## gas-phase reaction Ru(thd)2(CO)2 + H2 → RuH(thd)(CO)2 + Hthd, thd: 2,2,6,6-tetramethyl-3,5-heptanedionato
r2SCAN-D4//PBE0-D3(BJ) results
remark: not checked against measurements
reaction enthalpy at 298 K: 72.4 kJ/mol

## the gas-phase dissociative ionization e⁻ + Mo(NtBu)F → MoF⁺ + NtBu + 2 e⁻
B2GP-PLYP-D3(BJ)//ωB97X-D3(BJ) results
remark: not checked against measurements
thermochemical threshold energy at 0 K: 13.03 eV

## bare Ru(0001), reaction [C7H5O]* + Ru(tmm)(CO)3 → [C7H5O]Ru(tmm)(CO)2* + CO (Ru(tmm)(CO)3 = tricarbonyl(trimethylenemethane)ruthenium) at a full inhibitor layer of benzaldehyde (bound by benzaldehyde → C7H5O* + ½ H2; 2.5 per nm²), less one molecule per cell,, 1.57 nm² cell
r2SCAN+rVV10 results
Bader charge of the reacting O atom at the transition state: -1.15 e
Bader charge of the reacting Ru atom at the transition state: 0.89 e
Bader charge of the reacting C atom at the transition state: 1.08 e

## gas-phase ion-pair formation e⁻ + SiMe2(NEtMe) → SiMe(NEtMe)⁺ + CH3⁻ + e⁻
B2GP-PLYP-D3(BJ)//ωB97X-D3(BJ) results
remark: not checked against measurements
thermochemical threshold energy at 0 K: 9.41 eV

## oxygen vacancy in amorphous indium–gallium–zinc oxide (In:Ga:Zn atomic ratio 2:1:3), mean over samples
HISS + transition-state theory with r2SCAN prefactors results
remark: a learned potential made the glass; not checked against measurements
log10 of the defect's diffusivity in cm²/s (charge +2, at 100 °C): -22.4
log10 of the defect's diffusivity in cm²/s (charge +2, at 200 °C): -17.9
log10 of the defect's diffusivity in cm²/s (charge +2, at 300 °C): -15.0
log10 of the defect's diffusivity in cm²/s (charge +2, at 400 °C): -12.9

## formation of Ta(NH)* and HBr* from Ta(NH)Br* and H* on the nitrogen-terminated (101̄1) facet of ε-TaN
optB88-vdW//rev-vdW-DF2 results
remark: this method puts whole depositions too far uphill
reaction energy (each species adsorbed separately): 2.92 eV

## gaseous NCl2
PBE0-D3(BJ) results
dipole moment: 0.69 D
HOMO energy: -7.92 eV
calculated HOMO-LUMO gap: 4.36 eV
zero-point energy: 10.6 kJ/mol
standard entropy at 298 K: 271 J/(mol K)
harmonic wavenumber of the strongest infrared band: 728 cm-1

## transition state in the aqueous cleavage of the Ge-H bond of GeH2(SiH3)-H (a cluster model of SiGe) by HF2⁻, 3 further explicit waters, etchant at 1 mol/L, direct path with no adduct; at this point: Ge-F forms, Ge-H breaks and H transfer
ωB97M-V/SMD//B3LYP-D4 results
Ge-H Wiberg bond order (bond to the leaving group): 0.37
intrinsic atomic orbital charge on the central Ge: 0.53 e
intrinsic atomic orbital charge on the leaving H: -0.26 e
Ge-F Wiberg bond order (forming bond): 0.36

## the aqueous cleavage of the Si-O bond of Si(OH)2F-OSiH3 (a cluster model of SiO2) by F⁻ with NH4⁺, 3 further explicit waters, etchant at 1 mol/L, its parts already together, associative path
ωB97M-V/C-PCM//B3LYP-D4 results
remark: this method missed its lab check
Gibbs energy of the reactant complex relative to the separated reactants (25 °C): 5.8 kJ/mol
Gibbs energy of the first transition state relative to the separated reactants (Si-F forms, 25 °C): 27.0 kJ/mol
Gibbs energy of the intermediate relative to the separated reactants (adduct, 25 °C): -0.8 kJ/mol
Gibbs energy of the second transition state relative to the separated reactants (Si-O breaks, 25 °C): 56.7 kJ/mol
Gibbs energy of the product complex relative to the separated reactants (25 °C): 20.2 kJ/mol

## alpha-quartz silicon(IV) oxide [No. 154], substitutional Mg on the Si site (Mg_Si), net spin 0 μB at charge 0 and 1 μB at charge -1
HISS results
remark: it has rearranged away from the named sites
mass-weighted displacement ΔQ between the charge states (0/-1): 13.65 amu^½ Å
largest displacement of an atom between the charge states (0/-1): 1.43 Å

## bare Mo(110), reaction Mo(C6H6)2 → C12H11Mo* + H* (by C-H scission) at a full inhibitor layer of (dimethylamino)trimethylsilane (bound by SiMe3(NMe2) → SiC5H14N* + ½ H2; 2.0 per nm²), less one molecule per cell,, 1.54 nm² cell
r2SCAN+rVV10 results
remark: not checked against measurements
activation barrier (from the adsorbed state): 0.11 eV

## elementary step SiHCH₃* → SiCH₃* + H* at the Ni/Si-terminated (111) surface of NiSi
rev-vdW-DF2 results
remark: this method missed its lab check; the surface itself rearranges; the saddle is mainly another motion than the bond's breaking
activation barrier from the adsorbed reactant: 0.32 eV

## wurtzite-structure AlN containing 8.33 at.% lithium and 16.7 at.% hafnium relative to total cations, stress-free, one quasi-random Al36Hf8Li4N48 cell
r2SCAN+rVV10 results
volume per cation site: 22.24 Å³
c/a ratio: 1.556
mean internal parameter u: 0.3887

## amorphous InGaZnO4 (cooled at 270 K/ps), O atom (bonded to 1 In, 1 Ga and 1 Zn at 1.79 to 2.16 Å), defect-free, quenched sample 2
LAK on r2SCAN geometries results
remark: such values missed their lab check; a learned potential made the glass
quadrupole coupling C_Q of ¹⁷O: -3.85 MHz

## bare Cu(111) slab, N atom (bonded to 2 C and Si; one of 3 alike) of intact adsorbed SiH(NMe2)3, coverage 1.14 per nm²
r2SCAN ΔSCF on r2SCAN+rVV10 geometries results
remark: not checked against measurements
initial-state part of the N 1s shift (relative to N bonded to 2 C and Si in gaseous SiH(NMe2)3, after adding the adsorbate-free surface's work function): 1.72 eV

## α-aluminum trifluoride, Ta interstitial (Taᵢ)
r2SCAN with HSE06 band edges results
remark: a lower state may be missing; spin-orbit coupling matters here, and is left out; less sure for a partly filled d or f shell; an unsure finite-size correction; the host's gap may be too narrow
transition level above valence band (+5/+4): 2.49 eV
transition level below conduction band (+5/+4): 8.02 eV
transition level above valence band (+4/+3): 3.17 eV
transition level below conduction band (+4/+3): 7.34 eV
transition level above valence band (+3/+2): 4.82 eV
transition level below conduction band (+3/+2): 5.70 eV

## B3 aluminium antimonide, substitutional Ge on the Sb site (Ge_Sb), charge -1, no free-carrier scattering, 1e20 defects/cm³, 300 K, relaxation-time approximation
HSE06 (partly with r2SCAN force constants) + T-matrix and Boltzmann transport results
remark: the same calculation in r2SCAN missed its lab check on dopants that give free carriers; the defect's scattering is probably a little low
phonon frequency (below which 50% of the heat is carried): 1.5 THz
phonon mean free path (below which 50% of the heat is carried): 300 nm

## an isolated pair of neutral Ge and Nb atoms, lowest electronic state found, relative to the separate atoms
scalar-relativistic LDA results
remark: not checked against measurements
interaction energy (0.3 Å apart): 8319.2 eV
interaction energy (0.35 Å apart): 5605.7 eV
interaction energy (0.4 Å apart): 3874.0 eV
interaction energy (0.45 Å apart): 2774.1 eV
interaction energy (0.5 Å apart): 2051.5 eV
interaction energy (0.6 Å apart): 1091.5 eV

## amorphous indium zinc oxide with an atomic In:Zn ratio of 1:1, O atom (bonded to 1 In and 2 Zn; to 1 In and 3 Zn without the defect; 3.70 Å from the defect) at interstitial H (charge -1; as a hydroxyl; nearest metals Zn at 2.7 Å, In at 2.7 Å, In at 2.8 Å, Zn at 2.8 Å and In at 3.0 Å)
r²SCAN results
remark: such values missed their lab check; a learned potential made the glass; it may ionize in a larger cell; metals trap two of the electrons, and in HSE06 such forms are almost never as stable as charge +1; includes a lasting rearrangement of the glass
quadrupole coupling C_Q of ¹⁷O: 3.58 MHz
field-gradient asymmetry η: 0.05

## metal-ferroelectric-metal stack of (001)-oriented P4mm BaTiO₃ and Ir(001) electrodes at zero bias, 16 cation planes thick, ending in TiO2 below and BaO above, fcc Ir strained to fit the film, abrupt single-domain model
PBEsol on r2SCAN+rVV10 geometries results
remark: not checked against measurements; carriers spilled into the film in r2SCAN+rVV10, so barriers and fields reflect a pinned band edge, not the interface; such voltages were far off in lab checks, mostly with the wrong sign
built-in voltage (top electron barrier minus bottom, at zero displacement field): 0.28 V

## aqueous conversion of [Zn(C7H6N2)(OH)(H2O)2]⁺ (tetrahedral, singlet, ligand bound by 1 ring N, protonated at ring N) to [Zn(C7H5N2)(H2O)5]⁺ (octahedral, singlet, ligand bound by 1 ring N), balanced by liquid water; ligand, in any protonation state: benzimidazole
ωB97M-V/SMD//B3LYP-D4 with 12 explicit outer waters and a learned potential's vibrations results
remark: not checked against measurements; unsure by about 10 kJ/mol
standard Gibbs energy change at 25 °C: 14.0 kJ/mol

## gaseous Zr(NMe2)3(hmds), hmds: bis(trimethylsilyl)amido
PBE0-D3(BJ) results
shortest Zr-N distance (centre to ligand): 2.039 Å
longest Zr-N distance (centre to ligand): 2.090 Å
intrinsic atomic orbital charge on the central Zr: 1.40 e
Bader charge on the central Zr: 2.40 e

## amorphous In-Zn oxide (In:Zn = 2:1), In atom (with a share of the trapped electrons; neighbours O at 2.16, 2.16 and 2.18 Å; nearest metal Zn at 2.70 Å; 1.69 Å from the defect) at an O vacancy (charge 0; the missing O was bonded to 2 In and 2 Zn; nearest metals In at 1.7 Å, Zn at 2.2 Å, In at 2.4 Å, Zn at 2.6 Å and Zn at 3.3 Å)
HSE06 on r2SCAN geometries results
remark: such values missed their lab check, which had only other elements; a learned potential made the glass; the sign means little, as η is near 1
quadrupole coupling C_Q of ¹¹⁵In: 258 MHz
field-gradient asymmetry η: 0.92

## bare amorphous HfO2, surface Hf atom (bonded to 5 O; 1.9 Å below the surface's top heavy atom; one of 3 alike)
PBEsol ΔSCF on r2SCAN+rVV10 geometries results
remark: its lab check passed, but had no case like this; one small patch, and a learned potential made the glass; its calibration, in a metal, may not carry over; less sure for a transition metal in a compound
core-level Hf 4f7/2 binding energy (from the vacuum level, calibrated to one measured line): 21.62 eV